We ran HSE06 on TlNaCdO2 (space group #12) (remark: doubtful: two programs disagree under PBEsol) and found that its lattice constant a is 12.76 Å.
When Au4InSn3 (space group #25) is calculated with PET-MAD-S 1.6 (machine-learned potential), the bulk modulus is 78 GPa.
We ran r2SCAN on La3Y3Mg2InAl3 (space group #44) and found that its density is 4.728 g/cm³, its mean distance to the nearest neighbour is 3.245 Å, its lattice constant a is 5.358 Å, its lattice constant b is 16.09 Å, its lattice constant c is 7.561 Å and its mean distance from In to its 8 nearest neighbours is 3.264 Å.
We ran LDA on Na2ThBr6 (space group P-31m) and found that its volume is 30.5 Å³/atom.